DFT results

Experiment gives RuO2 (phase not stated) a band gap of 0 eV (metallic, no gap). When fluorite RuO2 is calculated with DFT (PBE), the calculated band gap is 0.65 eV.

We ran SCAN on Ni2CoHf2Si4 (Imm2, #44) (at 10 GPa) and found that its calculated band gap is 0.00 eV.

We ran r2SCAN meta-GGA on Zr5SiSn3 (P63/mcm, #193) and found that its calculated band gap is 0.00 eV.

In the lab, unstrained CdS (sphalerite, F-43m) shows a band gap of 2.4 eV. When zinc-blende CdS (-3% (001) biaxial strain) is calculated with PBE+D3(BJ), the calculated band gap is 1.08 eV.

We ran HSE06@PBE on Al2GaPAs2 (P3m1, #156) (biaxially strained by +2.25% in the (0001) plane, cell otherwise fixed) and found that its calculated band gap is 1.44 eV.

When NiCo3Si4 (R3, #146) (+3% axial strain in the [1-100] direction) is calculated with DFT (PBEsol), the calculated band gap is 0.00 eV.

When Na3InF6 (P21/c) is calculated with HSE06 hybrid DFT, the calculated band gap is 7.54 eV.

Experiment gives unstrained Sn (α (gray tin), Fd-3m) a band gap of 0.0 eV (zero-gap). When Sn (Fm-3m) (-2.4% uniaxial strain along [111]) is calculated with PW91, the calculated band gap is 0.00 eV.

We ran rev-vdW-DF2 on Co12WNbTa2 (I4/mmm, #139) (-0.8% (001) biaxial strain) and found that its calculated band gap is 0.00 eV.

When Sn3SSe2 (I4/mmm, #139) (lattice fixed to that of Ge3SSe2) is calculated with r²SCAN+rVV10, the calculated band gap is 0.00 eV.

We ran DFT (PBEsol) on Mo3NbC2N2 (P3m1, #156) and found that its calculated band gap is 0.00 eV.

When InLiOTe (Pmm2, #25) is calculated with DFT (PBEsol), the calculated band gap is 0.00 eV.

We ran DFT (PBE) on MoHfCN (Pm, #6) (+1.5% (001) biaxial strain) and found that its calculated band gap is 0.00 eV.

When alpha-NaAlO2 (R-3m) is calculated with PW91, the calculated band gap is 5.40 eV.

When SnS2 (P-3m1) is measured, the band gap is 2.28 eV (single crystal, p-type, halogen-free vapor transport, 5% excess sulfur). We ran GW (G0W0 from PBE) on 2H-SnS2 (P-3m1, #164) (-0.5% axial strain in the [1-100] direction) and found that its calculated band gap is 2.06 eV.

We ran DFT (PBE) on V4BiAgO12 (P-1, #2) (-1.5% axial strain in the [010] direction) and found that its calculated band gap is 1.53 eV.

We ran DFT (PBEsol) on WRb2O4 (C2/m, #12) (+1.5% (001) biaxial strain) and found that its calculated band gap is 4.54 eV.

When Na2TiMoO6 (R3) (-3% biaxial strain in the (0001) plane) is calculated with HSEsol, the calculated band gap is 3.37 eV.

When WHfO4 (P21, #4) (shear strain of +4.5% between the [100] and [010] directions) is calculated with HSE06 hybrid DFT (remark: doubtful: the step to a band edge, which was taken from another method's bands, may not hold here), the calculated band gap is 0.29 eV.

When Ta2PbLi2O7 (I4/mmm, #139) is calculated with TPSS, the calculated band gap is 2.32 eV.

When Sr2TiSnO6 (Pmm2) (on the lattice of Ba2TiSnO6) is calculated with GW (G0W0 from PBE), the calculated band gap is 3.27 eV.

When SnHfPb2O6 (P4mm, #99) (P4mm atomic arrangement with 33% mixed pairs) is calculated with HSE06@PBE, the calculated band gap is 3.59 eV.

When Co3NiSi8 (I4/mmm) is calculated with revTPSS, the calculated band gap is 0.00 eV.

We ran HSE06@PBE on NbNa2SbO6 (R-3, #148) (R-3 atomic arrangement with 0% mixed pairs) and found that its calculated band gap is 4.54 eV.

We ran r2SCAN meta-GGA on MoW2Nb (Imm2, #44) (shear strain of +5.4% between the [001] and [100] directions) and found that its calculated band gap is 0.00 eV.

When NbOCl3 (P-421m) (+1.2% uniaxial strain along [100]) is calculated with HSE06@PBE, the calculated band gap is 4.51 eV.

We ran HSE06@PBE on Na2Li2OSe (R-3m) and found that its calculated band gap is 2.18 eV.

When Zn2SSe (R3m, #160) is calculated with HSE06@PBE, the calculated band gap is 2.58 eV.

When YAgCs2Cl6 (Fm-3m, #225) (+1% (001) biaxial strain) is calculated with HSE06@PBE, the calculated band gap is 5.37 eV.

When PbBaO3 (Pm-3m, #221) (lattice fixed to that of BaMoO3) is calculated with r2SCAN meta-GGA (remark: doubtful: the gap is so narrow that the bands may be crossed or inverted), the calculated band gap is 0.13 eV.

When MgPb3O4 (I4mm) (+0.75% biaxial strain in the (001) plane) is calculated with DFT-LDA, the calculated band gap is 1.98 eV.

When TaNb (Cmmm) is calculated with revPBE, the calculated band gap is 0.00 eV.